Calculated properties

Calculations on the (11-20) surface of PbSb2O6 (P-31m) (10.8 Å film) with DFT-PBEsol yield an electron affinity of 5.02 eV.
With DFT-PBE, we obtain for a Cr substitutional on Fe (CrFe) in FeNi2 (I4/mmm, No. 139) (substitution level 1/9) (remark: doubtful) a substitutional energy of 0.22 eV.